Calculated properties

CaB4O7 (calcium tetraborate) (Pmn2_1, No. 31), oxygen-site vacancy, site 2a at 0 0.78 0.6 by r2SCAN with HSE06 band edges → (2+/0) charge transition level above the VBM 3.96 eV, (2+/0) charge transition level below the CBM 4.62 eV, (0/-) charge transition level above the VBM 5.85 eV, (0/-) charge transition level below the CBM 2.74 eV, (-/2-) charge transition level above the VBM 6.26 eV, (-/2-) charge transition level below the CBM 2.33 eV
Sr2GaAsSe5(100) (Cmc2_1, No. 36), Sr2GaAsSe5 termination above Sr2GaAsSe5 by r2SCAN+rVV10 → calculated Eg(surface) 1.34 eV
CsSH (cesium hydrosulfide) (I4/m, No. 87), (211) facet, H termination above Cs2S2, H and H, from the bulk band edges by r2SCAN+rVV10 → electron affinity χ 0.76 eV
trirutile nickel antimonate, neutral nickel-site vacancy, Ni-rich by r2SCAN+U → energy of formation 6.47 eV
La8Cu7O19 (C2/c) by DFT (r2SCAN) → minimum copper–oxygen bond distance d_min 1.88 Å, minimum lanthanum–oxygen bond distance d_min 2.35 Å
Bi6MgO8(SO4)2 (C2, No. 5), substitutional iron on the magnesium site, in the growth that favours it most by r2SCAN with HSE06 band edges → energy of formation for net charge +2 with the electron chemical potential at the VBM -3.02 eV, energy of formation for net charge +1 with the electron chemical potential at the VBM -2.35 eV, energy of formation for net charge 0 with the electron chemical potential at the VBM 0.08 eV, energy of formation for net charge -1 with the electron chemical potential at the VBM 4.66 eV, energy of formation for net charge -3 with the electron chemical potential at the VBM 13.07 eV, energy of formation for net charge -4 with the electron chemical potential at the VBM 17.94 eV
monoclinic zirconium dioxide, zirconium-site vacancy adjacent to substitutional tantalum on the zirconium site by hybrid DFT (HSE06) → metastable (-/2-) charge transition level above the VBM 2.16 eV, metastable (-/2-) charge transition level below the CBM 3.05 eV, metastable (2-/3-) charge transition level above the VBM 1.47 eV, metastable (2-/3-) charge transition level below the CBM 3.73 eV
MgNb2O6 (magnesium niobate) (P4_2/mnm, No. 136), (100) facet, 3 O termination above MgNb2, from the bulk band edges by DFT (r2SCAN) → electron affinity χ 5.35 eV
Sc4BBi2 (I4/mmm), (103) surface, ending in half a plane of Sc over Sc and Bi by DFT (r2SCAN) → outward displacement of the outermost Sc atoms relative to the slab centre -0.20 Å
Sm2(CN2)3 (C2/m), (110) surface, ending in CN2 over Sm, from the bulk band edges by DFT (r2SCAN) (remark: 4f levels left out) → electron affinity χ 3.05 eV
ZrSiO4 (I41/amd), (110) surface, ending in 2 O over ZrSi by DFT (r2SCAN) → outward displacement of the outermost O atoms relative to the slab centre 0.07 Å
sigma-phase Nb2Al(110), 2 Al termination above Nb by DFT (r2SCAN) → electron work function 4.30 eV
Sc2MoO6(101) (P4_2/mnm, No. 136), ScO termination above O, from the bulk band edges by hybrid DFT (HSE06) → ionization potential (IP) 7.79 eV
Hf2Zr2C3(100) (C2/m, No. 12), a half layer of C termination above HfZr by DFT (r2SCAN) → direction-averaged surface stress (tensile positive) 1.1 N/m
Ni2P (P-62m), dilute Mn solute by DFT (r2SCAN) (remark: it replaces Ni) → ΔH_sol at saturation 0.00 eV, solute relaxation volume 1.8 Å³ per solute atom, impurity moment μ_imp 2.8 μB
TaS3 (tantalum trisulfide) (C2/m, No. 12), (100) facet, 2 S termination above 2 S and 2 S by r2SCAN+rVV10 → electron work function 4.69 eV
ordered W0.875Mo0.125Se2(0001) (P-6m2, No. 187), 4 Se termination above W3Mo, from the bulk band edges by hybrid DFT (HSE06) → ionization potential (IP) 5.21 eV
c-boron arsenide, boron-site vacancy adjacent to substitutional silicon on the arsenic site by DFT (r2SCAN) → pair binding energy for Si_As^{-} + V_B^{0} → (Si_As-V_B)^{-} (positive means attraction) 0.30 eV, pair binding energy for Si_As^{-} + V_B^{-} → (Si_As-V_B)^{2-} (positive means attraction) 0.00 eV
KCu2NbSe4 (Ama2, No. 40), substitutional holmium on the copper site, site 4b at 0.25 0.39 0.25 by r2SCAN+rVV10 with HSE06 band edges → spectral width of the emission at T = 300 K (e⁻ capture, initial q = +2) 0.29 eV
AgIn0.25Ga0.75Se2 (I-42d), random alloy by hybrid DFT (HSE06) → calculated VBM–CBM gap 1.29 eV
TiSi2O6 (C2/c, No. 15), substitutional neodymium on the titanium site by hybrid DFT (HSE06) (remark: further charges may be stable; 4f levels left out) → (0/-) charge transition level above the VBM 1.11 eV, (0/-) charge transition level below the CBM 4.10 eV
Mg2GeSiN4 (Pmn2_1, No. 31), substitutional aluminum on the magnesium site by r2SCAN with HSE06 band edges → number of unpaired electrons in the +1 charge state 0.00, number of unpaired electrons in the 0 charge state 1, number of unpaired electrons in the -1 charge state 0.00
ordered Ga0.2Al0.8Sb (Imm2, No. 44), substitutional magnesium on the aluminum site, site 4d at 0 0.2 0.0, in the growth that favours it most by r2SCAN+rVV10 with HSE06 band edges → energy of formation for net charge 0 with the electron chemical potential at the VBM 0.94 eV, energy of formation for net charge -1 with the electron chemical potential at the VBM 0.97 eV
Ca3Ni4In4(110) (I-43m, No. 217), a half layer of Ca termination above In by DFT (r2SCAN) → outward displacement of the outermost Ca atoms relative to the slab centre -0.12 Å